| Formula | Space group | Case | Functional | Result |
|---|---|---|---|---|
| Zn<sub>11</sub>Ba<sub>3</sub> | Immm, orthorhombic | - | PBEsol | crystallographic density D<sub>x</sub> 6.448 g/cm3; mean NN distance 2.759 Å; cell parameter a 4.543 Å; length of lattice vector b 9.378 Å; c-axis length 13.67 Å; mean separation ⟨d⟩ between barium and its 17 closest neighbors 3.420 Å |
| RhV<sub>3</sub>Nb<sub>2</sub> | P6<sub>3</sub>/mmc, hexagonal | Ta substitutional on Nb (Ta<sub>Nb</sub>), 1/12 substitution | optB88-vdW | density of states within about 0.4 eV of the Fermi energy 1.129 states/eV per atom |
| PdIr<sub>2</sub>Y<sub>3</sub> | C2/m, monoclinic | Cd substitutional on Pd (Cd<sub>Pd</sub>), 1/4 substitution | r2SCAN | density of states within about 0.4 eV of the Fermi energy 0.461 states/eV per atom |
| (11-20) Sn<sub>2</sub>Ag<sub>3</sub>Ni<sub>3</sub> surface | R-3m, rhombohedral | 10.9 Å thick layer | PBEsol | vacuum work function 4.63 eV |